Task: estimate the HISS result for interstitial H in amorphous In-W oxide (In:W = 14:1) (mean over samples) (remark: a learned potential made the glass; not checked against measurements; single trapped electrons weren't searched, and may be lower in hybrids; some of its traps are shallow in r2SCAN, and may ionise in a larger cell).
Answer: transition level below conduction band (+1/-1, between each charge's most stable site) -0.56 eV

Task: estimate the HSE06 (relaxed in HSE06) result for N_O in amorphous Ga-Zn oxide (Ga:Zn = 1:5) (at an O site originally bonded to Zn at 1.85 Å, Zn at 1.94 Å, Zn at 2.02 Å, Zn at 2.44 Å) (remark: a learned potential made the glass; not checked against measurements, and a related check on crystals missed; one site in one model; includes a lasting rearrangement of the glass).
Answer: transition level below conduction band (+1/0) 0.70 eV and transition level above valence band (+1/0) 1.87 eV

Q: What does r2SCAN give for N_O in amorphous In-Ga oxide (In:Ga = 1:5) (mean over sites) (remark: a learned potential made the glass; not checked against measurements, and a related check on crystals missed; the RPA puts such levels lower in energy)?
A: The transition level below conduction band (+1/-1) is 1.00 eV.

Q: What does HSE06 give for interstitial H in amorphous In-Sn oxide (In:Sn = 5:1) (155-atom sample no. 1) (remark: a learned potential made the glass; not checked against measurements; the RPA puts such levels lower in energy)?
A: The transition level below conduction band (+1/-1, between each charge's most stable site, counting only the hydride at -1) is -1.51 eV and the transition level below conduction band (+1/-1, between each charge's most stable site) is -1.21 eV.

Q: What does HISS give for H interstitial in an amorphous Sn-Zn mixed oxide (Sn:Zn = 1:2 by moles of metal) (154-atom sample no. 1) (remark: a learned potential made the glass; not checked against measurements)?
A: The transition level below conduction band (+1/-1, between each charge's most stable site, counting only the hydride at -1) is -0.54 eV and the transition level below conduction band (+1/-1, between each charge's most stable site) is -0.07 eV.

Task: estimate the HISS result for Cl on O's site in amorphous In-Zn oxide (In:Zn = 1:5) (at an O site originally bonded to In at 2.04 Å, In at 2.08 Å, In at 2.13 Å) (remark: a learned potential made the glass; not checked against measurements; one site in one model; the ion has left its site, so it's more like an interstitial near a neutral vacancy).
Answer: transition level below conduction band (+1/-1) -0.23 eV

Task: estimate the HISS result for hydrogen interstitial (H_i) in a-In-Sn-Zn-O with In:Sn:Zn = 3:1:2 (mean over sites) (remark: a learned potential made the glass; not checked against measurements; some of its traps are shallow in r2SCAN, and may ionise in a larger cell).
Answer: transition level below conduction band (+1/-1) -0.60 eV and transition level below conduction band (+1/-1, after any downhill hop at each charge) -0.62 eV

Task: estimate the DD-PBE0 result for vacant O site in amorphous Ga–Sn–Zn oxide (Ga:Sn:Zn = 1:2:4) (mean over sites) (remark: a learned potential made the glass; not checked against measurements; some of its traps are shallow in r2SCAN, and may ionise in a larger cell).
Answer: transition level below conduction band (+2/0) 0.37 eV, transition level below conduction band (+2/0, after any downhill hop at each charge) 0.36 eV and transition level below conduction band (+2/0, with both charges kept at one site) 0.59 eV

Task: estimate the HSE06 (relaxed in HSE06) result for a single H substituting for one O in amorphous In–Mg oxide of composition In:Mg = 5:1 (mean over sites) (remark: a learned potential made the glass; not checked against measurements; the RPA puts such levels lower in energy; only 6 of 12 sites gave a value; leaves out sites that trap nothing, so probably too deep for the whole film; some of its traps are shallow in r2SCAN, and may ionise in a larger cell).
Answer: transition level below conduction band (+1/-1) -1.01 eV and transition level below conduction band (+1/-1, after any downhill hop at each charge) -1.11 eV

Task: estimate the HSE06 result for O interstitial in an amorphous In-Zn mixed oxide (In:Zn = 1:1 by moles of metal) (at a site where it rests at charge 0 as a peroxide ion, with O bonded to Zn at 1.99 Å, In at 2.13 Å, Zn at 2.46 Å, and O bonded to Zn at 1.94 Å, In at 2.42 Å) (remark: a learned potential made the glass; not checked against measurements, and a related check on crystals missed; a single hole may be bound too weakly; one site in one model; a lower form of another sort isn't counted).
Answer: transition level below conduction band (0/-1) 0.43 eV and transition level above valence band (0/-1) 1.45 eV

Q: What does HSE06 give for F_O in amorphous Ga-Zn oxide (Ga:Zn = 1:1) (at an O site originally bonded to Ga at 1.84 Å, Ga at 1.89 Å, Zn at 1.91 Å) (remark: a learned potential made the glass; not checked against measurements; one site in one model; one of its charges may have a lower form; includes a lasting rearrangement of the glass)?
A: The transition level below conduction band (+1/-1) is -0.13 eV.

Q: What does HSE06 (relaxed in HSE06) give for interstitial H in amorphous In-Ti oxide (In:Ti = 5:1) (mean over sites) (remark: a learned potential made the glass; not checked against measurements; the RPA puts such levels lower in energy; single trapped electrons weren't searched, and may be lower in hybrids; some of its traps are shallow in r2SCAN, and may ionise in a larger cell)?
A: The transition level below conduction band (+1/-1) is -0.56 eV and the transition level below conduction band (+1/-1, after any downhill hop at each charge) is -0.57 eV.

Task: estimate the HSE06 result for O interstitial in an amorphous In-Zn mixed oxide (In:Zn = 1:2 by moles of metal) (mean over sites) (remark: a learned potential made the glass; not checked against measurements, and a related check on crystals missed; the RPA puts such levels lower in energy).
Answer: transition level below conduction band (0/-2) 0.73 eV

Task: estimate the DD-PBE0 result for the F_O defect in a-In-Ga-Zn-O with a cation ratio of In:Ga:Zn = 3:2:1 (mean over sites) (remark: a learned potential made the glass; not checked against measurements; some of its traps are shallow in r2SCAN, and may ionise in a larger cell).
Answer: transition level below conduction band (+1/-1) -0.52 eV

Task: estimate the DD-PBE0 result for interstitial O in amorphous In-Ga-Zn oxide (In:Ga:Zn = 2:1:2) (at a site where it rests at charge 0 as a peroxide ion, with O bonded to Ga at 2.12 Å, In at 2.23 Å, and O bonded to Ga at 1.94 Å, Zn at 1.97 Å) (remark: a learned potential made the glass; not checked against measurements, and a related check on crystals missed; one site in one model).
Answer: transition level below conduction band (0/-2) 1.32 eV and transition level above valence band (0/-2) 1.89 eV

Task: estimate the HSE06 (relaxed in HSE06) result for hydrogen interstitial (H_i) in a-In-Sn-Zn-O with In:Sn:Zn = 4:1:1 (150-atom sample no. 2) (remark: a learned potential made the glass; not checked against measurements; the RPA puts such levels lower in energy).
Answer: transition level below conduction band (+1/-1, between each charge's most stable site, counting only the hydride at -1) -1.25 eV and transition level below conduction band (+1/-1, between each charge's most stable site) -1.04 eV